When CdSb$_2$Se$_4$ (C2/m) is calculated with r²SCAN+rVV10, the mean Bader basin volume (Cd) is 17.7 Å³, the mean Bader basin volume (Sb) is 23.7 Å³ and the mean Bader basin volume (Se) is 33.0 Å³.